Simulation summary

PtNiAl3 (P21/m) | PET-OMat-S (machine-learned potential) | bulk modulus K: 140 GPa
Nb (Im-3m), substitutional platinum impurity (PtNb), 1 out of 32 | r2SCAN | substitutional energy: -1.87 eV
antifluorite Li2O, hydrogen-on-oxygen substitution (HO), 1 out of 16 | r2SCAN (remark: doubtful) | lattice volume change on a per-atom basis: 2.219 %
Ag2RhCl6 (R-3), sheet, 2 layers | LDA | average DOS within approximately ±0.2 eV of the Fermi level: 1.190 states/eV per atom